We ran r²SCAN+SOC on Au₄Ag₇ (P6̄m2) and found that its DOS near E_F (about ±0.4 eV) is 0.269 states/eV per atom.
When a neutral S-on-W antisite (next to 6 Se) in W3MoS2Se6 (Cm) (24-atom cell) is calculated with r²SCAN+D3(BJ) (remark: doubtful), the M_tot per cell is 0.167 Bohr magnetons and the largest single-site spin moment (m_max) is 0.074 Bohr magnetons.
We ran BLYP on Zr on the Hf site (Zr_Hf) (14-fold site) in Hf₆NiGa₂ (P6̄2m) (16.7% Zr) and found that its DOS near E_F (about ±0.4 eV) is 1.006 states/eV per atom.
We ran r²SCAN-L on Sr3NbAl2O9 (P-3m1) and found that its DOS near E_F (about ±0.4 eV) is 0.354 states/eV per atom.
We ran hybrid DFT (HSE06) on the (101) face of BaTiPt (P4/nmm) (11.6 Å film) and found that its DOS near E_F (about ±0.2 eV) is 0.864 states/eV per atom.
When Ga₄Se₃Te₃ (Cm) is calculated with rMS-RPBEl, the electron effective mass is 0.20 m_0.
We ran HISS on the (112̄0) face of NaTbS₂ (R3̄m) (4.0 Å film) and found that its largest single-site spin moment (m_max) is 5.974 Bohr magnetons.
When the (001) face of K2NiF4-type potassium tetrafluorocobaltate(II) (I4/mmm) (19.6 Å film) is calculated with DFT (LDA), the DOS near E_F (about ±0.2 eV) is 0.642 states/eV per atom, the spin polarization around the Fermi energy is -97.60 % and the largest single-site spin moment (m_max) is 2.629 Bohr magnetons.